Simulation summary

crystal; case; method; remark; d(Si–F) between the attacked and leaving atoms [Å]; d(Si–Cl) between the attacked atom and the Cl from the molecule [Å]; separation of the migrating hydrogen from the molecule-derived chlorine [Å]; interatomic distance between the departing F and the migrating H [Å]
fluorosilicate glass (SiOF) with 7% F (modelled as Si36F8O68); reaction Si-F + HCl → Si-Cl + HF of one molecule with one Si-F bond, at one 1.58 Å bond picked for a low transition state, with the attacked Si bonded to F at 1.58, O at 1.61, O at 1.61 and O at 1.61 Å, and the leaving F to 1 Si, with the molecule beside it, before it reacts; r2SCAN+rVV10; the glass is a bond-switching model; 1.58; 3.58; 1.29; 2.71